[r2SCAN meta-GGA] Ag2CrSi (I4/mmm): largest atomic moment = 3.11 μB, magnetisation = 0.00 T, size of the spin polarisation at Fermi level = 0.00 %, lead of parallel spins over the best other order = -27 meV per magnetic atom
[r2SCAN meta-GGA] Mg2O4Ru (Imma): volume = 11 Å³/atom
[r2SCAN meta-GGA] Ga2MoO5 (P21/c): density = 6.48 g/cm³, energy above competing phases = 26 meV/atom, cohesive energy = 5.26 eV/atom, states at Fermi level = 0.05 per eV per atom
[r2SCAN meta-GGA] NiMoO3 (P-1): computed least direct gap = 0.43 eV
[r2SCAN meta-GGA] Ca2Nb3O18W3 (P-3m1): density = 5.71 g/cm³, energy above competing phases = 191 meV/atom, cohesive energy = 6.40 eV/atom, states at Fermi level = 0.24 per eV per atom
[r2SCAN meta-GGA] BNi3W2 (P63/mmc): bulk modulus = 299 GPa
[r2SCAN meta-GGA] Co2LiRh (P3m1): formation energy = 0.0 eV/atom
[PBEsol+DMFT at 600 K with a fixed double counting] Nb2S9V (P21/m), double counting: fixed, bands: pbesol, kelvin: 600: magnetic ions' share of the states at the poorer edge of the gap by DMFT, taken as 0 if there is no gap or a wide band sets it = 25 %
[r2SCAN meta-GGA] GdScB4 (P6/mmm): density = 6.06 g/cm³, cohesive energy = 6.17 eV/atom, states at Fermi level = 0.307 per eV per atom
[r2SCAN+U] Mg5NaNi2O8 (Immm): volume = 9 Å³/atom
[derived from DFT (r2SCAN)] K6PbMgSc4S12 (P2/m), start: r²SCAN: band gap of the r2SCAN run from which G0W0 starts = 0.80 eV
[HSE06+D3] Al2CO5 (P-1): formation energy = -2.5 eV/atom
[r2SCAN meta-GGA] F8H2Mo (P1): bulk modulus = 6 GPa
[r2SCAN meta-GGA] AlNb3 (P4/mmm), (103) surface plane: work function = 4.3 eV
[GGA-PBEsol] O2PbZr2 (I4/mmm), (105) surface plane: surface energy = 1.1 J/m2
[r2SCAN meta-GGA] CaF2P2Pt3 (C2/m): formation energy = -1.8 eV/atom